Calculated properties

| formula | space group | functional | calculated smallest same-k valence-to-conduction gap with SOC [eV] |
|---|---|---|---|
| RbNa$_2$AcBr$_6$ | R3 | r2SCAN+rVV10 | 4.85 |
| CsLiSrI$_4$ | P2$_1$/m | r2SCAN+rVV10 | 3.97 |
| K$_3$Bi$_3$ZrS$_8$ | R-3m | r2SCAN+rVV10 | 1.89 |
| Nb$_4$Pt$_5$Sn$_5$ | I-4 | DFT-r2SCAN | 1.23 |
| K$_2$PbZn$_2$S$_4$ | C2/m | r2SCAN+rVV10 | 1.81 |
| BiMgInBr$_6$ | P-31c | r2SCAN+rVV10 | 1.75 |
| C$_6$H$_{10}$AuCl | P4$_1$ | r2SCAN+rVV10 | 3.58 |
| HgThF6 | Fm-3m | DFT-r2SCAN | 4.61 |
| ordered In$_{0.5}$Ga$_{0.25}$Al$_{0.25}$Te | C2 | r2SCAN+rVV10 | 0.55 |
| Mg$_2$GeI$_6$ | P-31m | r2SCAN+rVV10 | 3.03 |
| BaSnS$_3$ | Cmcm | r2SCAN+rVV10 | 0.35 |
| Cs$_8$Bi$_2$Te | Immm | r2SCAN+rVV10 | 0.58 |
| FePtAs$_6$ | C2/m | DFT-r2SCAN | 0.14 |
| PtH$_2$I$_6$ | C2/c | r2SCAN+rVV10 | 0.93 |
| BaTa8O14 | Pbam | DFT-r2SCAN | 0.43 |
| RbBiHg2Br8 | P-1 | r2SCAN+rVV10 | 2.48 |